r2SCAN run on bcc Mo Σ13 (510)[001] symmetric tilt grain boundary containing Ge, Mo substitutional site, 3.0 Å off the boundary plane, 1 solute/0.76 nm² (remark: this method missed its lab check) finished: segregation energy from a substitutional site in bulk Mo (negative if bound) = -0.05 eV